| formula | space group | theory | result |
|---|---|---|---|
| Sr2Rh5B4 | Fmmm | PBEsol | logarithmic mean energy of the phonons that couple 28.0 meV; London penetration depth without defects 75 nm; coherence length without defects 65 nm; spread of the superconducting gap over the Fermi surface 103 %; product of λ and the phonons' mean square energy 906 meV² |
| ThHg2 | P63/mmc | PBEsol | logarithmic mean energy of the phonons that couple 7.7 meV; product of λ and the phonons' mean square energy 24 meV² |
| Ti5Ge3 | P63/mcm | r2SCAN | logarithmic mean energy of the phonons that couple 21.6 meV; product of λ and the phonons' mean square energy in r2SCAN 163 meV² |
| TiBeSi | P63/mmc | PBEsol | logarithmic mean energy of the phonons that couple 31.3 meV; product of λ and the phonons' mean square energy 246 meV² |
| Zr2TcAg | Fm-3m | PBEsol | logarithmic mean energy of the phonons that couple 14.5 meV; London penetration depth without defects 47 nm; coherence length without defects 445 nm; spread of the superconducting gap over the Fermi surface 62 %; product of λ and the phonons' mean square energy 139 meV² |
| Y2AsTe3 | P-4m2 | PBEsol | logarithmic mean energy of the phonons that couple 13.1 meV; product of λ and the phonons' mean square energy 68 meV² |
| BaAlGe | P63/mmc | PBEsol | logarithmic mean energy of the phonons that couple 7.2 meV; London penetration depth without defects 83 nm; coherence length without defects 45 nm; spread of the superconducting gap over the Fermi surface 32 %; product of λ and the phonons' mean square energy 139 meV² |
| Na2PdH2 | I4/mmm | PBEsol | logarithmic mean energy of the phonons that couple 29.3 meV; product of λ and the phonons' mean square energy 525 meV² |
| A15 niobium-tin | - | PBEsol | logarithmic mean energy of the phonons that couple 14.0 meV; London penetration depth without defects 105 nm; coherence length without defects 1 nm; spread of the superconducting gap over the Fermi surface 33 %; product of λ and the phonons' mean square energy 748 meV² |
| PdCuH | P4/mmm | PBEsol | logarithmic mean energy of the phonons that couple 34.3 meV; product of λ and the phonons' mean square energy 1061 meV² |
| WOsBe | Ima2 | PBEsol | logarithmic mean energy of the phonons that couple 19.0 meV; London penetration depth without defects 50 nm; coherence length without defects 193 nm; spread of the superconducting gap over the Fermi surface 40 %; product of λ and the phonons' mean square energy 356 meV² |
| L12 TiIr3 | Pm-3m | PBEsol | logarithmic mean energy of the phonons that couple 17.9 meV; London penetration depth without defects 38 nm; coherence length without defects 1676 nm; product of λ and the phonons' mean square energy 157 meV² |
| ThIr3P | I4mm | PBEsol | logarithmic mean energy of the phonons that couple 14.0 meV; London penetration depth without defects 79 nm; coherence length without defects 498 nm; product of λ and the phonons' mean square energy 161 meV² |
| ScOs2Si2 | I4/mmm | PBEsol | logarithmic mean energy of the phonons that couple 15.5 meV; London penetration depth without defects 48 nm; coherence length without defects 1108 nm; product of λ and the phonons' mean square energy 206 meV² |
| Ba3Au2 | P4/mbm | PBEsol | logarithmic mean energy of the phonons that couple 5.9 meV; product of λ and the phonons' mean square energy 12 meV² |
| CaIn5Sn2 | I4/mmm | PBEsol | logarithmic mean energy of the phonons that couple 6.6 meV; London penetration depth without defects 41 nm; coherence length without defects 129 nm; spread of the superconducting gap over the Fermi surface 24 %; product of λ and the phonons' mean square energy 75 meV² |
| ThRhP | I41md | PBEsol | logarithmic mean energy of the phonons that couple 10.4 meV; London penetration depth without defects 85 nm; coherence length without defects 53 nm; spread of the superconducting gap over the Fermi surface 62 %; product of λ and the phonons' mean square energy 167 meV²; thermodynamic critical field at 0 K 55 mT |
| TaGa3 | I4/mmm | PBEsol | logarithmic mean energy of the phonons that couple 15.4 meV; product of λ and the phonons' mean square energy 52 meV² |
| Li3Al2 | R-3m | PBEsol | logarithmic mean energy of the phonons that couple 25.2 meV; product of λ and the phonons' mean square energy 245 meV² |
| CoCuBe2 | P4/mmm | r2SCAN | logarithmic mean energy of the phonons that couple 33.4 meV; product of λ and the phonons' mean square energy in r2SCAN 320 meV² |
| La3NiPt4 | P-6 | PBEsol | logarithmic mean energy of the phonons that couple 9.7 meV; product of λ and the phonons' mean square energy 39 meV² |
| ThMg2 | P63/mmc | PBEsol | logarithmic mean energy of the phonons that couple 6.4 meV; London penetration depth without defects 86 nm; coherence length without defects 72 nm; spread of the superconducting gap over the Fermi surface 33 %; product of λ and the phonons' mean square energy 85 meV² |
| SrAu2Si2 | P4/nmm | PBEsol | logarithmic mean energy of the phonons that couple 12.4 meV; London penetration depth without defects 46 nm; coherence length without defects 917 nm; product of λ and the phonons' mean square energy 186 meV² |
| LiGa2Al | P4/mmm | PBEsol | logarithmic mean energy of the phonons that couple 16.3 meV; London penetration depth without defects 25 nm; coherence length without defects 728 nm; spread of the superconducting gap over the Fermi surface 24 %; product of λ and the phonons' mean square energy 230 meV²; thermodynamic critical field at 0 K 14 mT |